According to r2SCAN+rVV10 with the gap of HSE06, with independent particles, LiSr2ReO6 in I4/m (gap: HSE06, wavelength: 2000, pitch: 900, height: 1000) has a Re(ñ) of the film at 2000 nm of 2.24 and a film extinction coefficient at 2000 nm of 0.00.
At the r2SCAN+rVV10, with independent particles level, monoclinic Tl<sub>2</sub>Re<sub>3</sub>S<sub>6</sub> in C2/c, #15 (gap: own, wavelength: 2000, pitch: 900, height: 1000) shows a Re(ñ) of the film at 2000 nm of 3.41 and a film extinction coefficient at 2000 nm of 0.00.
At the r2SCAN+rVV10, with independent particles level, monoclinic SrReN<sub>3</sub> in C2/c, #15 (gap: own, wavelength: 2000, pitch: 900, height: 1000) shows a Re(ñ) of the film at 2000 nm of 2.63 and a film extinction coefficient at 2000 nm of 0.00.